Computed values

| Crystal | Space group | System | measured | Theory | Remark | Result |
|---|---|---|---|---|---|---|
| Eu2SrNi6As6 | Immm, #71 | - | - | PBE+U | - | formation energy -0.68 eV/atom |
| Mg2Sc2AlGaO8 | Pm, #6 | uniaxial strain ∥ [100]: +1.6% | - | DFT (LDA) | - | longest distance from Ga to its first shell of neighbours 1.936 Å; mean transverse strain -0.533 % |
| Ca6HfO8 | Fm-3m, #225 | - | - | DFT-PBEsol | - | formation energy -3.21 eV/atom |
| YScAlN3 | I4mm | - | - | DFT-PBEsol | - | volume 11.7 Å³/atom |
| Y3Sc2GaN6 | P3m1, #156 | - | - | DFT-r2SCAN | - | volume 12.7 Å³/atom |
| L11 NiCu | - | - | - | PET-MAD-S 1.6 (machine-learned potential) | - | volume 10.8 Å³/atom |
| GaTe (gallium telluride) | - | atomically thin sheet | - | MS2 | - | electron affinity 3.76 eV |
| Gd3CeO4 | Amm2, #38 | under 5 GPa pressure | - | DFT-PBE | - | volume 19.0 Å³/atom |
| TaNbP2 | Imm2 | -0.5% uniaxial strain along [010] | - | DFT-PBE | - | volume 15.9 Å³/atom |
| thortveitite-type In2Ge2O7 | C2/m | +0.5% uniaxial strain along [001] | unstrained In2Ge2O7 (C2/m): band gap = 4.43 eV | DFT-PBEsol | - | calculated smallest direct gap 1.986 eV |
| Co5AgCu2 | Pm, #6 | - | - | MACE-MPA-0 (machine-learned potential) | - | formation energy 0.25 eV/atom |
| GaAlN2 | P3m1, #156 | uniaxial strain ∥ [11-20]: +2% | - | PET-MAD-S 1.6 (machine-learned potential) | - | energy relative to the unstrained cell 4.271 meV/atom; uniaxial stress, positive in tension 6.133 GPa |
| Mo (molybdenum) | - | under 5 GPa pressure | - | TPSS | - | density of states within about 0.2 eV of the Fermi level 0.612 states/eV per atom; mean Fermi velocity 8.100 10⁵ m/s |
| L12 Ni3Fe | Pm-3m, #221 | +1.2% (001) biaxial strain | unstrained Ni3Fe (Cu3Au type, Pm-3m): saturation moment per atom = 1.2 μB (ordered, approximate) | DFT-PBEsol | - | net magnetic moment 1.17 μB/atom |
| Sr2ZrVO6 | P4/mmm | - | - | DFT-PBE | - | density of states at the Fermi level 0.261 states/eV per atom; spin polarisation near the Fermi level 99.99 %; largest spin moment on one atom 0.749 μB |
| Y3Si6N11 | P4bm | -1.5% biaxial strain in the (001) plane | - | DFT-PBEsol | - | volume 11.6 Å³/atom |
| Mn3Co2Ni | P4/mmm, #123 | -0.8% (001) biaxial strain | - | DFT-PBE | - | strain normal to the (001) plane 0.831 % |
| murdochite-type Ni6MnO8 | - | uniaxially strained by -1.5% along [110], zero transverse strain | - | DFT-PBE | not the ground state | mean distance to the nearest neighbour 2.004 Å; shortest distance from Ni to its first shell of neighbours 2.083 Å; longest distance from Ni to its first shell of neighbours 2.106 Å |
| WMo | Cmmm, #65 | uniaxial strain ∥ [001]: -0.8% | - | EAM (force field) | - | volume 15.8 Å³/atom |
| Pb2HfTiO6 | R3m, #160 | +1.5% (11-20) biaxial strain | - | r2SCANh | - | calculated smallest direct gap 4.026 eV |
| NbSi2C3 | I-4m2, #119 | uniaxial strain ∥ [001]: -2% | - | DFT-r2SCAN | - | volume 11.6 Å³/atom |
| Bi2Sb2SeTe5 | Cm, #8 | - | - | r2SCAN+rVV10 | doubtful: it includes the strain energy of another functional's geometry | formation energy -0.20 eV/atom |
| tetragonal germanium dioxide | - | - | band gap = 4.68 eV (rutile) | DFT-HSE06 | - | calculated smallest direct gap 3.063 eV |
| trigonal barium disilicide | - | - | BaSi2 (Pnma): formation enthalpy = -36.6 kcal/mol (298 K) | DFT-PBE | - | formation energy -0.37 eV/atom |